Calculations on the reaction [S]* + Hf(NMe2)4 → NMe2* + [S]Hf(NMe2)3* (Hf(NMe2)4 = tetrakis(dimethylamido)hafnium) at a full inhibitor layer of benzenethiol (bound by PhSH → C6H5* + S* + ½ H2; 2.0 per nm²) on bare W(110) (1.48 nm² cell, gas at 10 Pa) with transition-state theory on r²SCAN+rVV10 (remark: not checked against measurements; an unconfirmed saddle; with estimated vibrations) yield a lg(A/s⁻¹) for the forward reaction of the adsorbed reactant, T = 250 °C of 8.5 and a base-10 logarithm of the unimolecular rate constant from the adsorbed state in s⁻¹ at 250 °C of -6.3.
With transition-state theory on r²SCAN+rVV10, we obtain for the reaction O-H* + Hf(MeCp)2Me(OMe) → O-Hf(MeCp)2Me* + MeOH (Hf(MeCp)2Me(OMe) = methoxo(methyl)bis(methylcyclopentadienyl)hafnium) on β-Si3N4(0001) slab carrying 6.0 OH and 6.0 NH surface groups per nm² (supercell area 1.50 nm², p_gas = 10 Pa) (remark: this method missed its lab check on sticking probabilities; the slab has a lower form) a lg(A/s⁻¹) for the forward reaction of the adsorbed reactant, T = 250 °C of 11.0 and a base-10 logarithm of the unimolecular rate constant from the adsorbed state in s⁻¹ at 250 °C of 3.4.
With transition-state theory on r²SCAN+rVV10, we obtain for the reaction O-H* + RuO4 → O-RuO3(OH)* at a full inhibitor layer of trimethoxy(phenyl)silane (bound by SiPh(OMe)3 + H* → SiC8H11O2* + CH4O; 2.1 per nm²) on amorphous SiO2 film surface with an areal OH density of 4.1/nm² (supercell area 1.45 nm², p_gas = 10 Pa) (remark: not checked against measurements; one patch of a glass that a learned potential made; the slab has a lower form; with estimated vibrations) a lg(A/s⁻¹) for the forward reaction of the adsorbed reactant, T = 250 °C of 11.2 and a base-10 logarithm of the unimolecular rate constant from the adsorbed state in s⁻¹ at 250 °C of -0.6.
Calculations on the reaction MoO2Cl2 → MoO2Cl* + Cl* at a full inhibitor layer of trimethoxy(propyl)silane (bound by Si(nPr)(OMe)3 → SiC6H15O3* + ½ H2; 1.9 per nm²) on bare Ru(0001) slab (supercell area 1.57 nm², p_gas = 10 Pa) with transition-state theory on r²SCAN+rVV10 (remark: not checked against measurements; from a constrained structure, not a true saddle; the adsorbed precursor is ionized, so this holds only at about one per cell; the inhibitors move aside, over an unknown barrier; the rate leaves out the wait in a deeper state, so may be far too fast; the top may be a constrained point on the way into the layer; with estimated vibrations) yield a lg(A/s⁻¹) for the forward reaction of the adsorbed reactant, T = 400 °C of 12.2 and a base-10 logarithm of the unimolecular rate constant from the adsorbed state in s⁻¹ at 400 °C of 8.7.
Calculations on the reaction O-H* + MoF6 → O-MoF5* + HF at a full inhibitor layer of ethanol (bound by EtOH + OH* → C2H5O* + H2O; 5.4 per nm²) on amorphous Al2O3 film surface with an areal OH density of 7.2/nm² (supercell area 1.11 nm², p_gas = 10 Pa) with transition-state theory on r²SCAN+rVV10 (remark: not checked against measurements; from a constrained structure, not a true saddle; one patch of a glass that a learned potential made; the slab has a lower form; with estimated vibrations) yield a lg(A/s⁻¹) for the forward reaction of the adsorbed reactant, T = 400 °C of 13.2 and a base-10 logarithm of the unimolecular rate constant from the adsorbed state in s⁻¹ at 400 °C of 9.3.
With transition-state theory on r²SCAN+rVV10, we obtain for the reaction OctSH → C8H17S* + H* (by S-H scission, with the H going to the surface's N; OctSH = 1-octanethiol) on clean TiN(100) (supercell area 1.78 nm², p_gas = 10 Pa) (remark: this method missed its lab check on sticking probabilities) a lg(A/s⁻¹) for the forward reaction of the adsorbed reactant, T = 250 °C of 12.7 and a base-10 logarithm of the unimolecular rate constant from the adsorbed state in s⁻¹ at 250 °C of 10.9.
With transition-state theory on r²SCAN+rVV10, we obtain for the reaction MoO2Cl2 → MoO2Cl* + Cl* at a full inhibitor layer of trimethoxy(propyl)silane (bound by Si(nPr)(OMe)3 → SiC5H13O2* + CH2O* + ½ H2; 2.0 per nm²) on bare Mo(110) (1.54 nm² cell, gas at 10 Pa) (remark: not checked against measurements; from a constrained structure, not a true saddle; the adsorbed precursor is ionized, so this holds only at about one per cell; the inhibitors move aside, over an unknown barrier; the top may be a constrained point on the way into the layer; with estimated vibrations) a lg(A/s⁻¹) for the forward reaction of the adsorbed reactant, T = 400 °C of 12.2 and a base-10 logarithm of the unimolecular rate constant from the adsorbed state in s⁻¹ at 400 °C of 8.0.